Simulation summary

Al6N5P (space group P31m, No. 157) by r2SCAN (remark: without LO-TO splitting) -> maximum zone-center phonon frequency (no LO-TO splitting) 735 1/cm